{"formula": "NbTi₃C₄", "sg": "Pm-3m", "xc": "PBEsol", "remark": "doubtful", "enthalpy of mixing ΔH_mix from the Fm-3m end members TiC and NbC [meV/atom]": -30.58}